Simulation summary

Within GGA-PBE, pyrite PtP₂ (remark: doubtful: it includes the strain energy of another functional's geometry) is found to have a formation energy of -0.71 eV per atom.

tetragonal Sc₄CuAgAl₂ [P4/mmm] (biaxially strained by +2% in the (001) plane) was studied in LDA, where its density of states within about 0.2 eV of the Fermi level equals 0.891 states/eV per atom, its energy relative to the unstrained cell equals 3.596 meV/atom and its mean in-plane stress, positive in tension equals 1.605 GPa.

Within GGA-PBE, theta-Al₂O₃ (biaxially strained by +2% in the (001) plane) is found to have a hole mass (harmonic mean over directions) of 4.956 m_e and a mean in-plane stress, positive in tension of 7.644 GPa.

Lu4AlNbO10 [Cc] was studied in HSE06, where its calculated smallest direct gap equals 5.121 eV.